| Compound | Case | Functional | Remark | Result |
|---|---|---|---|---|
| Ru(tmm)(CO)3 adsorbed on Ru/Si-terminated CsCl-type RuSi(110) precovered with 2.4 tmm per nm² | 1.7 nm² cell, tmm: trimethylenemethane | rev-vdW-DF2 | - | longest intra-adsorbate Ru-C bond length 2.26 angstrom; longest C–C bond in the adsorbed species 1.44 angstrom; C–O bond length in the adsorbate 1.15 angstrom |
| Ru(CH3C(O)CC(CH3)O)(acac)(CO)2 adsorbed on Al-terminated RuAl(100) | acac: acetylacetonate | rev-vdW-DF2 | a bond is so stretched that an adsorbate may be little more than its pieces | longest intra-adsorbate Ru-C bond length 1.85 angstrom |
| Ru(Me-amd)(CO)2 adsorbed on Ru(10-15) | Me-amd: N,N'-dimethylacetamidinate | rev-vdW-DF2 | - | longest intra-adsorbate Ru-C bond length 2.02 angstrom; longest intra-adsorbate C-O bond length 1.23 angstrom |